Simulation summary

PBEsol gives an epsilon-FeSi(2 2 1) slab (no spin) (remark: may be polar) an E_surf of 2.97 J/m2. RPBE predicts that Au4AlO2 (space group R-3m) (remark: on (0001)) has a DFT-RPBE potential of zero charge (pzc) of 0.23 V and a double-layer capacitance (RPBE) of 14.6 μF/cm². r2SCAN+rVV10 predicts that AlLiSi2N4 (space group Pc, monoclinic) has an E_f of -1.45 eV per atom. the study of adsorption in HSE06 (starting from r2SCAN's structures) predicts that the (0001) surface of Ba5Nb3O13 (space group P63/m) has a HSE06-calculated hydrogen adsorption energy ΔE_H of -2.75 eV. r2SCAN gives InPdLu (space group P-62m, hexagonal) a bulk elastic modulus of 101 GPa. LDA predicts that GaNi16Si31 (space group I-43m, cubic) has a magnetization M of 0.00 μB per atom. QSGW gives Ge2NbOF7 (space group Pc, monoclinic) a calculated energy band gap of 7.35 eV. r2SCAN+rVV10 predicts that HgAgSI (space group P212121, orthorhombic) has an E_f of -0.26 eV per atom. When CaF2 (Fm-3m) is measured, the surface energy is 0.45 J/m² (298 K). r2SCAN+rVV10 gives fluorite CaF2 an elongation ratio of the Wulff shape of 1, a flatness of the crystal's equilibrium form of 1, a Wulff-shape surface energy Σγ_hkl A_hkl/ΣA_hkl of 0.60 J/m2, a ΔE_f (5 nm particle) of -4.219 eV per atom and a Wadell sphericity of the Wulff polyhedron of 0.85. r2SCAN gives HgMgSe2 (space group R-3m, rhombohedral) an atomic volume of 28.2 Å3/atom. r2SCAN gives a Ga3Co4Ta(2 1 2) slab (space group Pmmn, orthorhombic) a vacuum work function of 4.63 eV. r2SCAN predicts that Ti3N4H (space group Cm, monoclinic) has a magnetization M of 0.00 μB per atom. r2SCAN gives Rb10Cs4Si4Te3F24 (space group R-3m, rhombohedral) an atomic volume of 24.6 Å3/atom. r2SCAN predicts that Ga2NH2F5 (space group C2, monoclinic) has an E_f of -2.10 eV per atom. r2SCAN gives a Pt3NiCo2(0001) slab (space group P-3m1, trigonal) an E_surf of 1.18 J/m2. r2SCAN gives PtRbTe (space group P213, cubic) a bulk elastic modulus of 44 GPa.